{"compound": "amorphous Al2O3 with 7.2 OH per nm²", "system": "Si atom (bonded to N and 3 C) of intact adsorbed SiMe3(NMe2), coverage 0.90 per nm²", "method": "HSE06 ΔSCF on r2SCAN+rVV10 geometries", "remark": "not checked against measurements; one small patch, and a learned potential made the glass; the surface is metastable, as it has a lower form", "Si 2p3/2 binding energy minus that of Si coordinated by one N and 3 C in gas-phase N-(trimethylsilyl)dimethylamine [eV]": 0.50}
{"compound": "bare Cu(111)", "system": "Si atom (in H2ISi; bonded to 2 H and I, and to 3 Cu of the surface) of reacted SiH2I2 (split into H2ISi (on Cu) and I (on Cu)), coverage 1.14 per nm²", "method": "PBEsol ΔSCF on r2SCAN+rVV10 geometries", "remark": "not checked against measurements; other products may be lower", "Si 2p3/2 CLS (reference: Si bonded to 2 H and 2 I in SiH2I2 gas, adsorbate-free surface WF added) [eV]": -3.06}
{"compound": "F-terminated m-HfO2(-111) (18.3 F nm⁻²)", "system": "Si atom (bonded to 2 N and 2 C) of intact adsorbed SiMe2(NMe2)2, at a coverage of 0.76/nm²", "method": "HSE06 ΔSCF on r2SCAN+rVV10 geometries", "remark": "not checked against measurements; the surface is metastable, as it has a lower form; a bond of the surface opens", "Si 2p3/2 core-level shift relative to Si bonded to 2 N and 2 C in gas-phase SiMe2(NMe2)2 [eV]": 3.08}
{"compound": "clean Si(100)-p(2×2) with buckled dimers", "system": "Si atom (bonded to H and 3 C) of intact adsorbed SiHMe3, at a coverage of 0.85/nm²", "method": "PBEsol ΔSCF on r2SCAN+rVV10 geometries", "remark": "not checked against measurements; less sure, as electrons probably drifted into a level that the hole pulls down", "core-level Si 2p3/2 binding-energy shift (relative to Si bonded to H and 3 C in gaseous SiHMe3) [eV]": -0.13}
{"compound": "adsorbate-free W (110) facet", "system": "Si atom (in Cl2Si; bonded to 2 Cl, and to 4 W of the surface) of reacted Si2Cl6 (split into ClSi (on W), Cl2Si (on W) and 3 × Cl (on W)), at a coverage of 0.88/nm²", "method": "r2SCAN ΔSCF on r2SCAN+rVV10 geometries", "remark": "not checked against measurements; other products may be lower", "Si 2p3/2 CLS (reference: Si bonded to 3 Cl and Si in Si2Cl6 gas, adsorbate-free surface WF added) [eV]": -4.11, "silicon 2p3/2 binding energy shift excluding final-state relaxation (measured from Si with 3 Cl and one Si as bonded neighbours in Si2Cl6 vapour, aligned to the vacuum level by adding the adsorbate-free work function) [eV]": -1.18, "ΔBE_final-state(Si 2p3/2) relative to Si bonded to 3 Cl and Si in Si2Cl6(g) after adding Φ of the adsorbate-free surface [eV]": -2.93}
{"compound": "(110) surface of molybdenum with a 2×1 superstructure of oxygen in threefold hollows at half-monolayer coverage", "system": "Si atom (bonded to O and 3 C) of intact adsorbed SiMe3(OMe), at a coverage of 0.89/nm²", "method": "PBEsol ΔSCF on r2SCAN+rVV10 geometries", "remark": "not checked against measurements; at best metastable, as a reacted form is lower; the hole is probably overscreened in this small cell", "core-level Si 2p3/2 binding-energy shift (relative to Si bonded to O and 3 C in gaseous SiMe3(OMe), after adding the adsorbate-free surface's work function) [eV]": 0.11}
{"compound": "bare Ru(0001)", "system": "Si atom (in C3H9Si; bonded to 3 C, and to Ru of the surface) of the adsorbed product of the step SiMe3(NMe2) → SiMe3* + NMe2*, coverage 0.99 per nm²", "method": "RPBE ΔSCF on r2SCAN+rVV10 geometries", "remark": "not checked against measurements; the product may have lower forms", "core-level Si 2p3/2 binding-energy shift (relative to Si bonded to N and 3 C in gaseous SiMe3(NMe2), after adding the adsorbate-free surface's work function) [eV]": -1.84}
{"compound": "SiO2(101) (α-cristobalite, single SiOH: 4.9 nm⁻²)", "system": "Si atom (in C4H11NSi; bonded to N and 2 C, and to O of the surface) of the adsorbed product of the step O-SiMe2(NMe2)* + H → O-SiMe(NMe2)(CH2)* + H2 (earlier: SiMe2(NMe2)2 binds at O-H and loses NMe2 as HNMe2), at a coverage of 0.61/nm²", "method": "PBEsol ΔSCF on r2SCAN+rVV10 geometries", "remark": "not checked against measurements; the product may have lower forms", "Si 2p3/2 core-level shift relative to Si bonded to 2 N and 2 C in gas-phase SiMe2(NMe2)2 [eV]": 1.12}